Calculated properties

crystal; space group; case; method; result
Y2Pt3ZnGa4; C222, no. 21; Au-for-Pt substitution (4-fold site), 1 in 9; BLYP; density of states within about 0.4 eV of the Fermi level 0.501 states/eV per atom
La6IrCoPt2; R3, no. 146; -; DFT-PBEsol; density of states within about 0.4 eV of the Fermi level 0.781 states/eV per atom
PdPt3Au2Zn2; I4mm, no. 107; -; DFT-r2SCAN; "density of states within about 0.4 eV of the Fermi level 0.361 states/eV per atom; energy of mixing from Pd2AuZn and Pt2AuZn in the P4/mmm structure -1.339 meV/atom"
Zr3Pt5; P4/mmm, no. 123; -; DFT-PBEsol; density of states within about 0.4 eV of the Fermi level 0.461 states/eV per atom
La3Y3P2As4; C2, no. 5; -; DFT-PBEsol; "density of states within about 0.4 eV of the Fermi level 0.160 states/eV per atom; energy of mixing from La3PAs2 and Y3PAs2 in the Immm structure 21.32 meV/atom"
Pt2NiAl3; R3m, no. 160; Ga-for-Al substitution (site 2 of 3), 16.7% Ga; OFR2; density of states within about 0.4 eV of the Fermi level 0.496 states/eV per atom
MgZn4; C2/m; neutral Zn vacancy, 30-atom cell; r²SCAN+D3(BJ)-ATM; density of states within about 0.4 eV of the Fermi level 0.301 states/eV per atom
CrMo2CN2; P-6m2, no. 187; Se-for-N substitution, 1 in 8; DFT-HSE06; "density of states within about 0.4 eV of the Fermi level 0.151 states/eV per atom; spin polarisation near the Fermi level 27.51 %; net spin moment of the cell 9.51 μB; largest spin moment on one atom 2.934 μB"
Sc4Ru3Pd; P4/mmm, no. 123; neutral vacant Ru site (site 2 of 3), 32-atom cell; DFT-PBEsol; density of states within about 0.4 eV of the Fermi level 0.497 states/eV per atom
Ca4GaSb; P4/mmm, no. 123; neutral Ga antisite on the Sb site, 24-atom cell; r²SCAN+SOC; density of states within about 0.4 eV of the Fermi level 0.612 states/eV per atom
Hf3Zr3GaSb2; P-62m, no. 189; -; DFT-r2SCAN; "density of states within about 0.4 eV of the Fermi level 0.377 states/eV per atom; shear modulus (Hill average) 66.31 GPa; Young's modulus (Hill average) 168.7 GPa; elastic constant C11 221.7 GPa; elastic constant C12 84.68 GPa; elastic constant C13 86.16 GPa"
In2Ga6N7Sb; Pm, no. 6; neutral Ga antisite on the In site (2-fold site), 32-atom cell; DFT-HSE06; density of states within about 0.4 eV of the Fermi level 0.085 states/eV per atom